Simulation summary

compound  space group  case  method  remark  result
OH/H-terminated Ge(100)-(2×1) (one of each per dimer, all OH on the same side of the dimer row)  -  band of the skeletal bend at Mo bonded to Cl and three O (mixed with the skeletal bend at Ge bonded to three Ge and O; the lower in wavenumber of 2 such; one mode per cell) at the reacting site after the step O-H* + MoO2Cl2 → O-MoO2Cl* + HCl, 1.3 nm² surface cell  GGA-PBEsol  the product may have lower forms  harmonic vibrational frequency 300 1/cm
Mo_Te defect in a free-standing 2H-MoTe₂ monolayer  -  -  rev-vdW-DF2  such values missed their lab check  transition level ε(0/−1) measured from the VBM 0.89 eV; transition level ε(0/−1) measured down from the CBM 0.22 eV; position of the 0/-1 defect transition level relative to E_vac -4.19 eV; transition level ε(−1/−2) measured from the VBM 1.68 eV; transition level ε(−1/−2) measured down from the CBM -0.57 eV; position of the -1/-2 defect transition level relative to E_vac -3.40 eV
a-HfO₂ with an OH site density of 6.7 sites/nm²  -  reaction [C6H6N]* + Hf(MeCp)2Me2 → Me* + [C6H6N]Hf(MeCp)2Me (Hf(MeCp)2Me2 = dimethylbis(methylcyclopentadienyl)hafnium) at a full inhibitor layer of aniline (bound by aniline + OH* → C6H6N* + H2O; 4.2 per nm²), less one molecule per cell,, surface cell area 1.19 nm²  r2SCAN+rVV10  not checked against measurements; from a constrained structure, not a true saddle; one patch of a glass that a learned potential made  E_TS relative to the separated reactants 1.00 eV; reaction barrier from the adsorbed state 1.84 eV
HfCp2Cl2 adsorbed on Si(100)-(2×1), with one H on each dimer atom  -  coverage 0.85 per nm², intact  r2SCAN+rVV10  -  d_min(Hf_ads···H_surf), nonbonded 3.27 Å; largest Hf-C bond length change, adsorbed minus free molecule 0.029 Å; largest Hf-Cl bond length change, adsorbed minus free molecule 0.015 Å; maximum adsorption-induced C–C bond length change 0.013 Å
interstitial N in the subsurface of Ni/Si-terminated NiSi(111)  -  axes b < a < c, the most weakly bound atom of an adsorbed layer of 5.2 N atoms/nm² (4 per cell), with the others left on the surface, most stable site 2.15 to 4.3 Å deep  rev-vdW-DF2  this method missed its lab check on pure metals; the layer reconstructs the surface, and other reconstructions may be lower  relative energy (on-surface nitrogen taken as zero) 2.23 eV
β-Si₃N₄(0001) with NH₂ and NH coverages of 6.0 and 6.0 nm⁻²  -  band of the antisymmetric deformation of CH3 bonded to N (4 modes per cell) at the reacting site after the step N-H* + SiMe3(NMe2) → N-SiMe2(NMe2)* + CH4, 1.5 nm² surface cell  r2SCAN+rVV10  such values missed their lab check in r2SCAN+rVV10; the product may have lower forms  intensity-weighted harmonic frequency ΣI_iω_i/ΣI_i 1486 1/cm; harmonic wavenumber with deuterium substituted for hydrogen 1069 1/cm
bond cleavage in isolated AlCl₃(PH₃)⁻ giving AlCl₃⁻ + PH₃  -  -  ωB97M-V//ωB97X-D3(BJ)  not checked against measurements  fragmentation energy at 0 K 0.15 eV
isolated Ni⁰–Xe⁰ atom pair  -  pair potential normalized to the Coulomb repulsion of the bare nuclei, lowest electronic state obtained  scalar-relativistic r2SCAN  not checked against measurements  screening function χ at an internuclear separation of 0.7 Å 0.0226; screening function χ at an internuclear separation of 0.8 Å 0.0157; screening function χ at an internuclear separation of 0.9 Å 0.0107; screening function χ at an internuclear separation of 1 Å 0.00720; screening function χ at an internuclear separation of 1.1 Å 0.00491; screening function χ at an internuclear separation of 1.2 Å 0.00337
lutetium nickel phosphide Lu₂Ni₁₂P₇  P-6, hexagonal  r2SCAN-relaxed structure  r²SCAN  -  ρ₀λ product along a (constant mean free path approximation) 60.3 ×10⁻¹⁶ Ω m²; ρλ along the c axis at constant λ 13.7 ×10⁻¹⁶ Ω m²; resistivity scaling figure of merit ρλ (constant-λ approximation, from orientation-averaged σ) 28.3 ×10⁻¹⁶ Ω m²
gas-phase reaction Al(acac)I2 → Al(CH3C(O)CHC(CH2)O)I + HI  -  acac: acetylacetonate  CCSD(T)//PBE0-D3(BJ)  not checked against measurements  molar enthalpy of reaction at 298 K 262.3 kJ mol⁻¹
bare TiN(100)  -  reaction [C4H10O3Si]H* + Ru(EtCp)2 → [C4H10O3Si]Ru(EtCp)* + EtCpH (Ru(EtCp)2 = bis(ethylcyclopentadienyl)ruthenium) at a full inhibitor layer of butyltrihydroxysilane (bound by Si(nBu)(OH)3 → SiC4H11O3* + ½ H2; 5.6 per nm²), 1.78 nm² cell, gas at 10 Pa  transition-state theory on r2SCAN+rVV10  not checked against measurements; from a constrained structure, not a true saddle; its electronic state is in doubt; the final products' energy is unknown; with estimated vibrations  log10 of the net rate per site in s⁻¹ at 150 °C, for this reaction in the absence of competing ones -98.6; log10 of the net rate per site in s⁻¹ at 250 °C, for this reaction in the absence of competing ones -79.9; log10 of the net rate per site in s⁻¹ at 350 °C, for this reaction in the absence of competing ones -67.2
Cl on O's site in amorphous Ga-Zn oxide (Ga:Zn = 1:1)  -  charge +1, as a chloride ion, with Cl bonded to Ga at 2.27 Å, Ga at 2.39 Å, Zn at 2.72 Å  r²SCAN  a learned potential made the glass  highest harmonic wavenumber of the defect with the host atoms frozen 285 1/cm; Bader charge of that Cl -0.60 e